InGaN2 in P3m1, +1.2% biaxial strain in the (0001) plane by GFN1-xTB (tight binding) → strain energy 2.059 meV atom⁻¹, average in-plane normal stress (+ tensile, − compressive) 1.881 GPa
BGaP2 in #160, uniaxially strained by +4.5% along [11-20], zero transverse strain by DFT-PBEsol → strain energy 18.46 meV atom⁻¹, tension-positive uniaxial stress 8.224 GPa
AlB2-type ScB2 in P6/mmm, +1.5% shear strain between [11-20] and [0001] by CHGNet 0.3.0 (machine-learned potential) → strain energy 0.480 meV atom⁻¹, shear component of the stress tensor 1.005 GPa
O3-NaCoO2 in R-3m, -0.5% biaxial strain in the (0001) plane by PET-OMAD-S (machine-learned potential) → strain energy 0.467 meV atom⁻¹, average in-plane normal stress (+ tensile, − compressive) -1.630 GPa